Simulation summary

HSE06 gives CdSn4S5 (I4/mmm) a calculated E_gap of 0.48 eV.

revTPSS predicts that HfSiC2 (P3m1, #156) (remark: doubtful: it includes the strain energy of another functional's geometry) has an E_form of -0.14 eV per atom.

TM predicts that the sodium indium arsenide NaInAs (C2/m, #12) has a D(E) averaged from about 0.2 eV below to about 0.2 eV above EF of 0.073 states/eV per atom.

SevenNet-0 (machine-learned potential) predicts that Al5N3As2 (C2, #5) has a compression modulus of 111 GPa.

DD-r2SCANH gives PbTi2GeO6 (Fm-3m) (at 8 GPa) a calculated minimum vertical band gap of 2.905 eV.

PBEsol predicts that CdSO4 (C2/c, #15) has an E_form of -1.41 eV per atom. Experimentally, CdSO4 (Pmn21) has a formation enthalpy of -925.9 kJ/mol (298 K).

r2SCAN+rVV10 predicts that the tantalum tungsten telluride TaW3Te8 (P-6m2, #187) has an average volume per atom of 26.2 Å3/atom.

HSE06 predicts that Ga4AlP5 (I-4m2) has a calculated E_gap of 2.29 eV.

PET-OMat-S (machine-learned potential) gives Nb2Ru5Ir (Pmmm) a compression modulus of 259 GPa.

optB86b-vdW predicts that TaTi2Se6 (C2/m) (-3.6% biaxial strain in the (001) plane, other dimensions held) has a D(E) averaged from about 0.2 eV below to about 0.2 eV above EF of 0.412 states/eV per atom.

LDA gives Sc2BiSbSe6 (Cm, #8) a hole effective mass (harmonic mean over directions) of 0.572 m₀.

SCAN predicts that MgGeP2 (I-42d, #122) (+2% biaxial strain in the (001) plane) has a hole effective mass (harmonic mean over directions) of 0.292 m₀, a strain-induced change in total energy of 4.394 meV per atom and an average in-plane stress (tensile positive) of 1.555 GPa.